Computed values

formula & symmetry & case & method & energy of formation [eV] \\
\hline
ordered Sn₀.₃₇₅Si₀.₆₂₅ & Pm, #6 & Oᵢ⁰, 32-atom supercell, Sn-rich conditions & r2SCAN & -2.90 \\